DFT results

Ag2Bi4Se7 (P-3m1, no. 164) by r2SCAN+D4 -> net magnetic moment μ 0.00 Bohr magnetons per atom
In2CrO3 (C2/m, no. 12) by r2SCAN+U -> volume per atom 18.8 Å3/atom
spinel MnCr2S4 by r2SCAN meta-GGA -> G-modulus 37 GPa, modulus of elasticity in tension 97 GPa
KNbSe2 (P63/mmc), (0001) surface by r2SCAN meta-GGA -> surface energy σ 0.50 J/m^2
MgMoO (P4/mmm, no. 123) by r2SCAN meta-GGA (remark: the magnetic order is undecided) -> net magnetic moment μ 0.05 Bohr magnetons per atom
Ni2HfZrS6 (P-3m1, no. 164) by r2SCAN+rVV10 -> ρ 5.10 g/cm³, decomposition energy (negative if stable) 28 meV/atom, energy of cohesion 5.35 eV atom⁻¹, density of states at the Fermi level 0.07 per eV per atom
Mn2AlC (P63/mmc), double counting: fixed, bands: r2scan, kelvin: 600 by r2SCAN+DMFT at 600 K with a fixed double counting -> magnetic-ion contribution to the states at the poorer edge of the DMFT gap (0 if there is no gap or a wide band sets it) 0.00 %
Mn2CoSi(001) (P4/nmm, no. 129) by r2SCAN meta-GGA -> surface energy σ 1.71 J/m^2
InGeSi (P-3, no. 147) by r2SCAN meta-GGA -> volume per atom 23.6 Å3/atom
Ni3CoO4 (R-3m, no. 166) by HSE06 hybrid DFT -> computed energy band gap 3.81 eV
Fe3GaO6 (Pna21) by r2SCAN+U -> formation energy from the elements -1.81 eV atom⁻¹
CrMoF7 (C2, no. 5) by HSE06+D3 -> formation energy from the elements -2.74 eV atom⁻¹